DFT results

According to r2SCAN+rVV10, a freestanding HfO2 membrane with (-111) faces and 6 cation layers, derived from the monoclinic P21/c polymorph (bare, doped with 1 N for O and 1 F for O per 44 Å² cell, dopants in the outermost cation layer) (remark: not checked against measurements) has a solution energy (taking up HF and NH3 and giving off H2O) of 0.969 eV per N and a dopant-induced shift in the vacuum-level step ΔE_vac (dopant side minus far side) of -0.45 eV.